Calculated properties

Formula & Symmetry & Case & Method & Third-order force as a percentage of the second-order force for classical thermal displacements & 4ph percentage of the scattering rate of heat-carrying modes & Coherences' conductivity κ_C as a percentage of total lattice thermal conductivity \\
\hline
MgO10P2V2 & P21/c & at T = 600 K & r2SCAN+U & 19 & 13 & 24 \\